Task: estimate the PBEsol on HSE06 geometries result for Re incorporated on the Si sublattice in α-quartz silicon dioxide in No. 154 (charge 0, spin 1/2, about C2 symmetry, nucleus: Re with 4 O at 1.86 to 1.89 Å, part of the defect and with the most spin) (remark: transition-metal guests' couplings missed their lab check; the orbital term is left out, and may be large).
Answer: axial ¹⁸⁷Re hyperfine coupling b (A∥ = a + 2b) -219 MHz